DFT results

r2SCAN+rVV10 with spin–orbit coupling gives 2V_Se (adjacent, on opposite sides of the layer) in free-standing monolayer 1T-ZrSe$_{2}$ (remark: a shallow level, mostly set by the cell's size; depends on the cell's size; the same atoms are lower as another defect; such values missed their lab check) a donor level (0/1+) above E$_{v}$ of 0.52 eV, a donor level (0/1+) below E$_{c}$ of 0.17 eV and a (+1/0) charge transition level relative to the vacuum level of -5.31 eV.